Calculated properties

formula & case & method & remark & E$_{sol}$(Nd), hexagonal Nd$_2$O$_3$ consumed, monoclinic HfO$_2$ released [eV per Nd] & ΔE$_{vac}$(doped) − ΔE$_{vac}$(undoped) with ΔE$_{vac}$ taken as dopant-side face minus far face [eV] \\
\hline
unsupported 6-cation-layer Hf$_{0.5}$Zr$_{0.5}$O$_2$ (-111) slab cleaved from the monoclinic P21/c phase & Hf/Zr alternating plane by plane, clean surfaces, 2 substitutional Nd at Hf sites with 1 O vacancy in a 44 Å² lateral cell, dopants in the second cation layer from the surface & PBEsol on r2SCAN+rVV10 geometries & not checked against measurements; includes a move of the O vacancy to the surface & 0.334 & -0.17 \\